Calculated properties

With PBEsol, we obtain for Li4H8O4I3Cl (Pm, no. 6) an orientationally averaged effective hole mass (harmonic average) of 0.668 m_0.
With r2SCAN, we obtain for CoNiSi4 (P4/mmm) a cell parameter a of 3.771 angstrom and a unit cell dimension c of 5.330 angstrom.